SrPtCd (P-62m)
functional: r²SCAN
magnetic moment: 0.0 μ_B/atom

LuCo₂B₂ (No. 139)
functional: r²SCAN
magnetic moment: 0.0 μ_B/atom